| Crystal | Symmetry | Functional | Calculated SOC-corrected band gap [eV] | lab value |
|---|---|---|---|---|
| In3O4 | Fd-3m | DFT-HSE06 | 0.00 | - |
| MgAg4Sb2 | R-3m | DFT-HSE06 | 0.00 | - |
| Sn₂Fe₃Ti₂ | R3m | DFT-r2SCAN | 0.00 | - |
| Pt₇ScSi₂ | I4/mmm | DFT-r2SCAN | 0.00 | - |
| Ir₂Ca₂Ge | C2/c | DFT-r2SCAN | 0.00 | - |
| Mn3Sn | Fm-3m | DFT-r2SCAN | 0.00 | Mn3Sn (P63/mmc): band gap 0 eV (a metal, no gap) |
| W₂V₄C₃As₃ | C2/c | DFT-r2SCAN | 0.00 | - |
| TaZrHf₂N₄ | P2/m | DFT-r2SCAN | 0.00 | - |